Si2N2O, (110) film, about 9 Å thick, with As for the outermost N; DFT (PBEsol); calculated smallest valence-to-conduction band gap at the same k-point 1.480 eV
rhombohedral SbVN₂Cl₂ in R3m, nanosheet, 2-layer; vdW-DF-C09 (remark: doubtful); vacuum work function 5.63 eV
Sb2SeTe2 in P1, neutral Se vacancy (3-fold site), 30-atom cell, from the pure elements; DFT (PBE); E_f 1.33 eV
AlBN₂, silicon substituting for boron in a sheet, site fraction 1/8; PET-OMat-S (machine-learned potential); energy of substitution 0.58 eV